DFT results

Within MACE-MPA-0 (machine-learned potential), Sc2In2GaN5 in Cm is found to have a volume of 11.7 Å³/atom.
Ta2Nb4C3 in P-3m1 was studied in PW91 (remark: doubtful), where its density of states within about 0.2 eV of the Fermi level equals 0.337 states/eV per atom.